DFT results

Compound & Symmetry & Case & Theory & Remark & Result \\
\hline
TaN & P-62m & vacancy-mediated Ag diffusion, on Ta's site, paired with a vacancy of Ta & DFT (r2SCAN) & - & Bader charge of Ag (in the lowest state) 0.40 e; magnetic moment of Ag (in the lowest state) 0 μB; relaxation volume (in the lowest state) -3.3 Å³; shortest Ag-N distance (in the lowest state) 2.35 Å; shortest Ag-Ta distance (in the lowest state) 3.04 Å \\
Ag atom dissolved interstitially in amorphous TiB2 & - & relaxed from the largest voids, mean over sites & DFT (r2SCAN) & a learned potential made the glass & Bader charge of Ag (at rest) -0.14 e; Bader volume of Ag (at rest) 16.3 Å³; magnetic moment of Ag (at rest) 0 μB; distance from Ag to its nearest atom (at rest) 2.21 Å \\
NbN & P-6m2 & Ag migration by the vacancy mechanism, on N's site, paired with a vacancy of N & DFT (r2SCAN) & - & Bader charge of Ag (in the lowest state) -0.67 e; magnetic moment of Ag (in the lowest state) 0 μB; relaxation volume (in the lowest state) 15.1 Å³; shortest Ag-Nb distance (in the lowest state) 2.41 Å; shortest Ag-N distance (in the lowest state) 2.69 Å \\
Ag_i in a-SiCN:H ([H] = 39 at.%) & - & charge -1, mean over cells' lowest sites & DFT (r2SCAN) & the glass is a bond-switching model & Bader charge of Ag 0.11 e; net spin moment 0.0 μB \\